Computed values

Task: estimate the DD-r2SCAN result for Cr_{Ti} in rutile TiO2 (P42/mnm) (total magnetic moment 0 μB for q = +2 and 1 μB for q = +1) (remark: a lower electronic state was found; depends on the cell's size; such values missed their lab check).
Answer: emission bandwidth at 0 K for electron capture by a center of charge +2 0.51 eV